DFT-r2SCAN gives Hf₄CN₃ (C2/m, No. 12) a density of states within about 0.4 eV of the Fermi level of 0.246 states/eV per atom.